baddeleyite-type HfO₂, calcium dopant on a hafnium site; DFT-HSE06; total magnetization for charge state q = -2: 0 μB